Simulation summary

Calculations on Au₃Cu₃Sn₂ in #38 (sheared by +2.25% between the [001] and [100] axes) with DFT (LDA) yield a mean distance to the nearest neighbour of 2.606 Å, a shortest distance from Au to its first shell of neighbours of 2.623 Å and a longest distance from Au to its first shell of neighbours of 3.216 Å. With DFT-PBE, we obtain for Pd3Au3Sn2 in R3m (on the lattice of Pd3Cu3Sn2) a mean distance to the nearest neighbour of 2.699 Å and a mean distance from the Au site to its first shell of neighbours of 2.819 Å. Calculations on ordered In₀.₆Ga₀.₄Sb in #160 (-3% (0001) biaxial strain, out-of-plane dimension fixed) with DFT-PBEsol yield a mean distance to the nearest neighbour of 2.670 Å, a shortest distance from Sb to its first shell of neighbours of 2.613 Å and a longest distance from Sb to its first shell of neighbours of 2.780 Å. With DFT-PBEsol, we obtain for Au₅Ga in #155 (+2% (112̄0) biaxial strain, out-of-plane dimension fixed) a mean distance to the nearest neighbour of 2.888 Å, a shortest distance from Ga to its first shell of neighbours of 2.882 Å and a longest distance from Ga to its first shell of neighbours of 2.957 Å. Calculations on a sheet of TiSe2 (+2.4% biaxial strain in its plane) with DFT-PBEsol yield a mean distance to the nearest neighbour of 2.548 Å, a height between the outermost atoms of 3.036 Å, a shortest distance from Ti to its first shell of neighbours of 2.548 Å and a longest distance from Ti to its first shell of neighbours of 2.548 Å. Calculations on a sheet of MgGeBr6 with DFT-r2SCAN yield a mean distance to the nearest neighbour of 2.520 Å, a height between the outermost atoms of 2.927 Å, a lattice constant a of 6.564 Å and a mean distance from the Mg site to its 6 nearest neighbours of 2.657 Å. Calculations on Mn2IrCu in Pmmm (+2.4% uniaxial strain along [100], other dimensions held) with DFT-PBE yield a mean distance to the nearest neighbour of 2.605 Å, a shortest distance from Mn to its first shell of neighbours of 2.584 Å and a longest distance from Mn to its first shell of neighbours of 2.790 Å. With DFT-r2SCAN, we obtain for ZrTiVN₃ in #156 ([11̄00] axis strained by +1.6%, remaining dimensions unchanged) a mean distance to the nearest neighbour of 2.142 Å, a shortest distance from N to its first shell of neighbours of 2.112 Å and a longest distance from N to its first shell of neighbours of 2.269 Å. With PBE+D3(BJ), we obtain for ordered TaS₀.₇₅Se₁.₂₅ in #6 (+1% (001) biaxial strain, out-of-plane dimension fixed) a mean distance to the nearest neighbour of 2.523 Å, a shortest distance from S to its first shell of neighbours of 2.459 Å and a longest distance from S to its first shell of neighbours of 2.490 Å. With PBE+D3(BJ), we obtain for BiSbSe₂Br₂ in #11 (cell parameters taken from BiSbSe₂I₂) a mean distance to the nearest neighbour of 2.800 Å and a mean distance from the Br site to its 2 nearest neighbours of 3.013 Å. With DFT-PBEsol, we obtain for a 2D sheet of Sn₃S₄Se₂ a mean distance to the nearest neighbour of 2.600 Å, a height between the outermost atoms of 3.109 Å, a lattice constant a of 3.699 Å, a lattice constant b of 19.20 Å and a mean distance from the Sn site to its 6 nearest neighbours of 2.617 Å. With DFT-PBE, we obtain for K₂Ge₂Se₅ in #11 (sheared by +4.5% between the [001] and [010] axes) a mean distance to the nearest neighbour of 2.568 Å, a shortest distance from Ge to its first shell of neighbours of 2.304 Å and a longest distance from Ge to its first shell of neighbours of 2.425 Å.